First-principles data

Q: What does rev-vdW-DF2//r2SCAN+rVV10 give for the etch step (*Ge)2(*GeBr)GeBr → (*Ge)2GeBr2 + *Ge (Br moving from its neighbour; once the site has reacted with 1 Br2) on unpassivated Ge(100) surface, p(2×2) reconstruction with buckled dimers (surface area of 1.28 nm² per cell) (remark: not checked against measurements; other bonds change too; the product isn't quite the equation's)?
A: The reaction energy is 0.24 eV.

Q: What does optB88-vdW//rev-vdW-DF2 give for the reaction BC* → B* + C* on Al-terminated γ-TiAl(110) (remark: not checked against measurements)?
A: The reaction energy at infinite separation of the adsorbed species is 0.51 eV.

Q: What does r2SCAN+rVV10//rev-vdW-DF2 give for the reaction C2H6* → 2 CH3* on Si-terminated NiSi2(111) (remark: not checked against measurements)?
A: The reaction energy at infinite separation of the adsorbed species is -1.31 eV.

Task: estimate the RPBE//rev-vdW-DF2 result for the reaction CH3CHOH* → CH2CHOH* + H* on Mo(110) (remark: not checked against measurements).
Answer: reaction energy at infinite separation of the adsorbed species -0.37 eV

Task: estimate the HSE06-D3(BJ)//r2SCAN+rVV10 result for the reaction CH3* + H* → CH4(g) (recombinative desorption) at the two atoms of one dimer (Ga-CH3 and P-H) on otherwise clean (2×4)-reconstructed (001) surface of GaP with mixed dimers (A = 2.36 nm² per surface cell) (remark: not checked against measurements; the surface rearranged as it relaxed).
Answer: reaction energy including product desorption 0.20 eV, ΔE(ads. products), pre-desorption reaction energy 0.05 eV and desorption energy of the gaseous product 0.15 eV

Q: What does r2SCAN+rVV10//rev-vdW-DF2 give for the reaction Al(N(CH3)2)* + H* → Al* + HN(CH3)2* on Al/Co-terminated CoAl(110) (remark: this method puts whole depositions too far uphill; the slab's lower magnetic state isn't used)?
A: The reaction energy at infinite separation of the adsorbed species is 1.02 eV.

Task: estimate the ωB97M-V//r2SCAN+rVV10 result for the reaction NH2* + ethanedithiol → C2H5S2* + NH3 (ethanedithiol = 1,2-ethanedithiol) on amorphous Si3N4 film surface with NH2 and NH site densities of 4.3 and 4.3 nm⁻², respectively (A = 1.16 nm² per cell) (remark: not checked against measurements; its edge-sharing tetrahedra may be unusually reactive; one patch of a glass that a learned potential made; the slab has a lower form).
Answer: ΔE_rxn (separated reactants → separated products) -0.20 eV

Task: estimate the optB88-vdW//r2SCAN+rVV10 result for the reaction O-[C4H12NSi]* + RuCp2 → O-Ru(C5H5)* + [C4H12NSi]C5H5 (RuCp2 = bis(cyclopentadienyl)ruthenium) at a full inhibitor layer of bis(dimethylamino)dimethylsilane (bound by SiMe2(NMe2)2 + H* → SiC4H12N* + C2H7N; 0.7 per nm²) on methylated amorphous SiO2 (a model of SiOCH), with 2.8 Si-CH3 and 1.4 OH per nm² (1.45 nm² cell) (remark: not checked against measurements; one patch of a glass that a learned potential made; the slab may have a lower form).
Answer: final-state energy with products adsorbed, relative to reactants at infinite separation 2.05 eV and ΔE_rxn (separated reactants → separated products) 3.45 eV

Q: What does RPBE//r2SCAN+rVV10 give for the reaction MoOF4 → MoOF3* + F* on disordered RuO2 layer on Ru(0001), with 3.8 OH per nm² (a model of ruthenium's native oxide) (1.57 nm² cell) (remark: not checked against measurements; its electronic state is in doubt; one patch of a glass that a learned potential made)?
A: The final-state energy with products adsorbed, relative to reactants at infinite separation is 0.52 eV.

Q: What does HSE06-D3(BJ)//r2SCAN+rVV10 give for the reaction O-H* + HfCp2Cl2 → O-Hf(C5H5)Cl2* + CpH (with further changes of bonds; HfCp2Cl2 = dichlorobis(cyclopentadienyl)hafnium) on amorphous TiO2 with 4.1 OH per nm² (1.46 nm² cell) (remark: not checked against measurements; one patch of a glass that a learned potential made; other bonds change too)?
A: The ΔE_rxn (separated reactants → separated products) is -1.22 eV and the desorption energy of the gaseous by-product is 0.04 eV.

Task: estimate the r2SCAN+rVV10//rev-vdW-DF2 result for SiN* + * → N* + Si* on Si-terminated tetragonal WSi2(112), with * a surface site (remark: not checked against measurements; the surface itself rearranges).
Answer: reaction energy at infinite separation of the adsorbed species 0.00 eV

Q: What does rev-vdW-DF2//r2SCAN+rVV10 give for the reaction Ru(tmm)(CO)3 → Ru(tmm)(CO)2* + CO (Ru(tmm)(CO)3 = tricarbonyl(trimethylenemethane)ruthenium) at a full inhibitor layer of butanethiol (bound by BuSH + OH* → C4H9S* + H2O; 3.0 per nm²) on hydroxylated monoclinic ZrO2(-111) with 4.5 bridging OH nm⁻² (A = 1.33 nm² per cell) (remark: not checked against measurements)?
A: The final-state energy with products adsorbed, relative to reactants at infinite separation is 1.22 eV.